| formula | space group | method | remark | result |
|---|---|---|---|---|
| BNbO4 | F-43m | DFT-LDA | doubtful | orientationally averaged effective hole mass (harmonic average) 1.920 m₀ |
| Sr6IrRhC6P4N2 | Pm | r²SCAN | doubtful: the gap is so narrow that the bands may be inverted | orientationally averaged effective hole mass (harmonic average) 0.817 m₀ |
| Ta₂CdZn₃N₆ | C2, #5 | GGA-PBEsol | - | orientationally averaged effective hole mass (harmonic average) 1.234 m₀; Hill-averaged shear modulus G_H 39.11 GPa; isotropic Young's modulus in the Voigt–Reuss–Hill (VRH) scheme 105.2 GPa; maximum phonon frequency at Γ (simulation cell) 789.6 cm⁻¹; isotropic Poisson ratio (VRH) 0.346; isotropic aggregate V_P 4.345 km s⁻¹ |
| Li₂Na₂KRb₃Te₄ | Fmm2, #42 | HSE | doubtful | orientationally averaged effective hole mass (harmonic average) 0.955 m₀ |